DFT results

We ran transition-state theory on RPBE//r²SCAN+rVV10 on the reaction O-H* + O-ZrCl3* → (O)2ZrCl2* + HCl (later ligand exchange; following O-H* + ZrCl4 → O-ZrCl3* + HCl; the grafted Zr is bonded to one O and one OH of the surface) on amorphous SiO2 with 4.1 OH per nm² (1.45 nm² cell) (remark: r2SCAN+rVV10 missed its lab check on barriers; a higher saddle may lie on the way; one patch of a glass that a learned potential made; the products lie above the transition state; the saddle may be that of another motion) and found that its decadic logarithm of the kinetic constant for passing over the barrier, k in s⁻¹, at 100 °C is 9.8, its decadic logarithm of the kinetic constant for passing over the barrier, k in s⁻¹, at 200 °C is 10.4, its decadic logarithm of the kinetic constant for passing over the barrier, k in s⁻¹, at 300 °C is 10.8 and its decadic logarithm of the kinetic constant for passing over the barrier, k in s⁻¹, at 400 °C is 11.1. We ran transition-state theory on RPBE//r²SCAN+rVV10 on the reaction N-Hf(NEtMe)3* + N2H4 → N-Hf(NEtMe)2(NHNH2)* + HNEtMe (co-reactant's ligand exchange; following N-H* + Hf(NEtMe)4 → N-Hf(NEtMe)3* + HNEtMe; the grafted Hf is bonded to one NH and one NH2 of the surface) on β-Si3N4 (0001) surface with NH2 and NH densities of 6.0 and 6.0 nm⁻², respectively (in-plane supercell area 1.50 nm²) (remark: r2SCAN+rVV10 missed its lab check on barriers; a higher saddle may lie on the way) and found that its log10[k(100 °C)/s⁻¹], starting from the adsorbed state is -2.6, its log10[k(200 °C)/s⁻¹], starting from the adsorbed state is 0.8, its log10[k(300 °C)/s⁻¹], starting from the adsorbed state is 2.9 and its log10[k(400 °C)/s⁻¹], starting from the adsorbed state is 4.5. We ran transition-state theory on HSE06-D3(BJ)//r²SCAN+rVV10 on the reaction AsH* → As* + H* (decomposition of an adsorbed fragment; the group's H moves to a surface Si atom that is three or more bonds from its site) bridging neighbouring atoms of two dimers in one row (Si and Si) on otherwise clean Si(001)-2×1 (2.36 nm² cell) (remark: r2SCAN+rVV10 missed its lab check on barriers; the path was followed in a higher electronic state; the reference surface relaxed to a lower form) and found that its decadic logarithm of the kinetic constant for passing over the barrier, k in s⁻¹, at 400 °C is 1.8, its decadic logarithm of the kinetic constant for passing over the barrier, k in s⁻¹, at 600 °C is 4.5, its decadic logarithm of the kinetic constant for passing over the barrier, k in s⁻¹, at 800 °C is 6.1 and its decadic logarithm of the kinetic constant for passing over the barrier, k in s⁻¹, at 1000 °C is 7.3. We ran transition-state theory on ωB97M-V//r²SCAN+rVV10 with a CCSD(T) cluster correction on the reaction AsH3(g) → AsH2* + H* (dissociative adsorption; AsH2 goes to the Si atom and H to the Ge atom) at the two atoms of one dimer (bare Si and bare Ge) on otherwise H-covered Si(001)-2×1 (2.36 nm² cell) (remark: r2SCAN+rVV10 missed its lab check on barriers) and found that its log10[k(800 °C)/s⁻¹], starting from the adsorbed state is 9.5 and its log10[k(1000 °C)/s⁻¹], starting from the adsorbed state is 10.0.